Simulation summary

| crystal | symmetry | system | method | remark | result |
|---|---|---|---|---|---|
| Pd₂Au₂Al | I4/mmm | aluminum-site indium (In_Al), substitution level 1/5 | SOGGA | - | ΔE_sub 1.3 eV |
| RbKPtTe₂ | Imm2 | - | DFT (PBEsol) | doubtful | directional harmonic mean hole mass ⟨1/mh*⟩⁻¹ 1.574 m₀ |
| La₄NiPd₃Zn₂ | Cm | - | MACE-MPA-0 (machine-learned potential) | - | speed of sound (shear waves, polycrystal) 1.480 km s⁻¹; elastic Debye temperature θD 175.6 K |
| Zr₃Cu₄Si₄ | C2/m | - | DFT (PBEsol) | - | electronic density of states near the Fermi level (within about 0.4 eV) 0.421 states/eV per atom |
| RbSr2BiO5 | Immm | F substituting for O (6-fold site), 1 in 20 | DFT (PBEsol) | - | theoretical maximum bandgap in the neighbourhood of the Fermi energy 1.079 eV; theoretical energy gap between occupied and unoccupied states 0.000 eV |
| Cs₂CuAuCl₆ | I4/mmm | chlorine-site selenium (Se_Cl) (next to 1 Au), substitution level 1/18 | DFT-LDA | - | total spin moment per cell 1 Bohr magnetons; maximum spin magnetic moment on a single atom 0.331 Bohr magnetons |
| Sc₅C (11-20) surface | R-3m | 6.5 Å thin film | r2SCAN meta-GGA | - | vacuum work function 3.0 eV |
| AmOBr | P4/nmm | neutral americium vacancy (V_Am), supercell of 24 atoms | HSE06 hybrid DFT | - | total spin moment per cell 39 Bohr magnetons; maximum spin magnetic moment on a single atom 5.273 Bohr magnetons |